Simulation summary

Compound & Symmetry & System & Method & Remark & Result \\
\hline
ZrAl & Cmcm, orthorhombic & zirconium vacancy & PBEsol & not checked against measurements; its lowest form is Al vacancy plus Al on Zr's site & E_bind (positive if bound) for Al vacancy and Al on Zr's site 0.58 eV \\
vanadium on W's site beside an adatom of H in free-standing monolayer 2H-WSe2 & - & - & r2SCAN+rVV10 & the same atoms are lower as another defect; not checked against measurements & E_bind (positive if bound) for neutral pair from neutral constituents 1.38 eV \\
vacancy of Mo beside O on S's site in free-standing monolayer 2H-MoS2 & - & - & HSE06 & not checked against measurements & E_bind (positive if bound) for neutral pair from neutral constituents 0.44 eV \\
RuSi & Pm-3m, cubic & Ru_Si–V_Si defect complex & PBEsol & not checked against measurements & E_bind (positive if bound) for Si vacancy and Ru on Si's site 0.04 eV \\
Os2Al3 & I4/mmm, tetragonal & V_Os-V_Al divacancy & r²SCAN & not checked against measurements; uses lower magnetic states in which it wasn't relaxed & E_bind (positive if bound) for Al vacancy and Os vacancy 0.98 eV \\
LuSi & Cmcm, orthorhombic & V_Lu-V_Si divacancy & PBEsol & not checked against measurements & E_bind (positive if bound) for Si vacancy and Lu vacancy 0.76 eV \\
PdSi & Pnma, orthorhombic & V_Pd-V_Si divacancy & RPBE & not checked against measurements & E_bind (positive if bound) for Si vacancy and Pd vacancy 0.12 eV \\
H-adatom-decorated Nb_Mo in isolated 1L 2H-MoTe2 & - & - & HSE06 & the same atoms are lower as another defect; not checked against measurements & E_bind (positive if bound) for neutral pair from neutral constituents 1.21 eV \\
Al5Mo & R-3c & Mo on Al's site paired with one Al vacancy & PBEsol & not checked against measurements & E_bind (positive if bound) for Al vacancy and Mo on Al's site 0.03 eV \\
Al3Y & P6_3/mmc, hexagonal & Al_Y–V_Y defect complex & RPBE & not checked against measurements & E_bind (positive if bound) for Y vacancy and Al on Y's site 0.14 eV \\
RuAl & Pm-3m, cubic & V_Ru-V_Al divacancy & PBEsol & not checked against measurements; its lowest form is 2 × Ru vacancy plus Ru on Al's site; uses lower magnetic states in which it wasn't relaxed & E_bind (positive if bound) for 2 × Ru vacancy and Ru on Al's site 0.49 eV \\
a vacancy of S beside a vacancy of S in the same plane in free-standing monolayer WSSe (Janus 2H) & - & - & r2SCAN+rVV10 & not checked against measurements & E_bind (positive if bound) for neutral pair from neutral constituents 0.01 eV \\
Ti5Si3 & P6_3/mcm, hexagonal & V_Ti-V_Si divacancy & PBEsol & not checked against measurements & E_bind (positive if bound) for Si vacancy and Ti vacancy 0.50 eV \\
Pd2Si & P-62m, hexagonal & Pd_Si–V_Si defect complex & PBEsol & not checked against measurements; the crystal distorts easily, so it may depend on the cell & E_bind (positive if bound) for Si vacancy and Pd on Si's site 0.14 eV \\
NbSi2 & P6_222, hexagonal & Nb_Si–V_Si defect complex & r²SCAN & not checked against measurements & E_bind (positive if bound) for Si vacancy and Nb on Si's site 1.56 eV \\
Hf2Si & I4/mcm, tetragonal & V_Hf-V_Si divacancy & r²SCAN & not checked against measurements & E_bind (positive if bound) for Si vacancy and Hf vacancy 0.57 eV \\